Simulation summary

DFT (r2SCAN) run on Ni₁₅Ca₅B₄ (P6₃/mmc, no. 194) finished: permittivity at 633 nm (ε1) = -5.4, permittivity at 633 nm (ε2) = 18